Compound  Symmetry  System  Functional  Calculated band gap [eV]  experiment
Mo4Se6TeS  P1  -  HSE06+D3(BJ)  0.0  -
Co2 Ta1 V1  P21/m  pressure: 4 GPa  r²SCAN  0.0  -
Au1 S2 V1  R-3m  pressure: 20 GPa  revTPSS  0.0  -
Cd4MgSTe4  Cm  -  HSE06  1.7  -
Ag2 Ba1 F2 Pb1 Te2  P4mm  -  GW (G0W0 from PBEsol)  1.6  -
CaPdAl2Ge  I4mm  -  HISS  0.0  -
Cd4 Hg1 Se6 Zn1  P1  -  B3LYP  1.5  -
Fe7Pd  I4/mmm  -  HSE06  0.0  -
N2 O1 Sc1 Ta1  P4mm  -  HSE12  2.7  -
C1 N2 Sc6  C2/m  -  HISS  0.0  -
Al2 Cu1 I1 S3  Cm  -  DD-RSH-CAM  3.5  -
perovskite CsCdF3  -  -  DD-r²SCANH  7.9  -
Rh2Mg3  P-3m1  -  HSE12s  0.0  -
WTa2Se6  P-6m2  -  HSE06  0.0  -
InCuS  R-3m  -  HSE06  0.0  -
Ag4 Se8 Sn3  R-3m  biaxially strained by -1.6% in the (11-20) plane  PBEsol  0.0  -
Ca3 Cd1 O4  Pmmm  -  r²SCANh  3.6  -
Al1 Ga3 N2 P2  Pm  -  HSE06  1.1  -
Nb1 S1 Te3 Zr1  P3m1  in the unit cell of NbPtSTe3  HISS  0.0  -
Nb1 Pd6 Ta1  P-6m2  (11-20)-plane biaxial strain: +2%, cell clamped out of plane  HSEsol+SOC  0.0  -
CaGe2O5  P-1  +2% biaxial strain in the (010) plane  HSE06  4.3  -
monoclinic benzene (C6H6)  -  (001)-plane biaxial strain: +3%, cell clamped out of plane  DD-PBE0  7.2  -
Cd4 S1 Se1 Te2  I-42m  -  r²SCAN  1.0  -
rhombohedral As2Te3  -  biaxially strained by +1.5% in the (0001) plane  HSE12  0.4  unstrained As2Te3 (amorphous): optical gap 0.83 eV (298 K, Tauc gap)
Al1 C1 Fe1 Ni2  P4/mmm  -  MS1  0.0  -
SnGeSe2  R-3m  +3% uniaxial strain along [11-20], other dimensions held  HSE06  0.0  -
K1 La1 Se2  R-3m  -  GW (G0W0 from r²SCAN)  3.5  -
Al1 Ga4 N1 P4  R3m  in the unit cell of AlGa4NAs4  MS1  0.3  -
Cd1 Li2 S2 Se2 Si1  Fmm2  -  HSE06  3.0  -
Se1 Zn1  I-43m  -  GW (G0W0 from HSE06)  3.4  Se1 Zn1 (F-43m): band gap 2.58 eV (298 K, direct)
Al4 C1 O4  Cmc21  -  HSE06@PBE  5.1  -
Co1 Pt7  Fm-3m  -  TM  0.0  -